DFT results

* SnSi2 in I41/amd, +1.6% biaxial strain in the (110) plane, other dimensions held: r²SCAN mean distance to the nearest neighbour 2.493 Å, shortest distance from Si to its first shell of neighbours 2.437 Å, longest distance from Si to its first shell of neighbours 2.603 Å
* gold(I) bromide in #12, lattice parameters set to AuI values: rVV10 mean distance to the nearest neighbour 2.527 Å, mean distance from the Br site to its 2 nearest neighbours 2.528 Å